Computed values

* (Ta2O5)0.446(Bi2O3)0.268(TiO2)0.214(Nb2O5)0.071 glass: r2SCAN+rVV10 (remark: a learned potential made the glass; this method failed its lab check; its conductivities tend to be low) Allen-Feldman thermal conductivity at 300 K 0.630 W/(m K), thermal diffusivity at 300 K 0.288 mm²/s
* C62Si38 glass (2.324 g/cc): r2SCAN+rVV10 (remark: a learned potential made the glass; this method failed its lab check; its conductivities tend to be low) Allen-Feldman thermal conductivity at 300 K 1.05 W/(m K), thermal diffusivity at 300 K 0.577 mm²/s
* (La2O3)0.418(TiO2)0.582 glass: r2SCAN+rVV10 (remark: a learned potential made the glass; this method failed its lab check; its conductivities tend to be low) Allen-Feldman thermal conductivity at 300 K 0.776 W/(m K), thermal diffusivity at 300 K 0.340 mm²/s
* Si0.7Mg0.3O0.523N0.785 glass: r2SCAN+rVV10 (remark: a learned potential made the glass; this method failed its lab check; its conductivities tend to be low) Allen-Feldman thermal conductivity at 300 K 1.24 W/(m K), thermal diffusivity at 300 K 0.571 mm²/s